OH-covered SiO2 (0001) surface (α-quartz model) with 9.7 silanediol-type hydroxyls per nm², counted as OH, etch step (*O)2Si(OH)2 + HF(g) + HF(g) → (*O)SiF(OH)2 + *OH + HF(g) (HF breaking the Si-O back bond, with a second HF as the proton's relay), lateral cell area of 1.44 nm²; rev-vdW-DF2//r2SCAN+rVV10 (remark: not checked against measurements; a better way to the gas may need less); desorption energy of the product molecule: 0.38 eV